First-principles data

[PBE0] Bi2Mg2Ba in P-3m1, -1.5% biaxial strain in the (0001) plane: theoretical smallest valence-to-conduction band gap at the same k-point = 1.661 eV
[PW91] GeSb2Se2Te2, atomically thin sheet: theoretical band gap Eg = 0.41 eV